Compound; Space group; Case; Theory; Remark; Result
SnCdCs2Br5Cl; Amm2; external pressure of 6 GPa; DFT-PBEsol; -; "largest Cl–ligand distance in the first coordination shell 2.592 Å; ΔV/V_0 -14.62 %"
FeCl2 (ferrous chloride); C2/m; +3% biaxial strain parallel to (001); rev-vdW-DF2; not the ground state; "largest Cl–ligand distance in the first coordination shell 2.493 Å; strain perpendicular to the (001) plane -2.086 %"
La2NCl3; Ibam; -; DFT-PBEsol; -; largest Cl–ligand distance in the first coordination shell 3.729 Å
orthorhombic calcium chloride; Pnnm; -1% biaxial strain parallel to (100); DFT-PBEsol; -; "largest Cl–ligand distance in the first coordination shell 2.719 Å; strain perpendicular to the (100) plane 2.637 %"
Rb2FCl; Pma2; -; DFT-PBE; -; largest Cl–ligand distance in the first coordination shell 3.295 Å
AlCl3 (aluminium chloride); C2/m; +1.5% biaxial strain parallel to (001); PBE+D3(BJ); -; "largest Cl–ligand distance in the first coordination shell 2.344 Å; strain perpendicular to the (001) plane -0.377 %"
AgLi5Cl6; C2/m; -1% biaxial strain parallel to (010); DFT (LDA); -; "largest Cl–ligand distance in the first coordination shell 2.646 Å; strain perpendicular to the (010) plane 0.850 %"
VBrCl; Cm; external pressure of 1 GPa; PBE+D3(BJ); -; "largest Cl–ligand distance in the first coordination shell 2.469 Å; ΔV/V_0 -3.744 %"